Computed values

When Al2AsN in P4/mmm is calculated with PET-OMAD-S (machine-learned potential), the E_mix (ref. AlN and AlAs, both Fm-3m) is 825.1 meV/atom.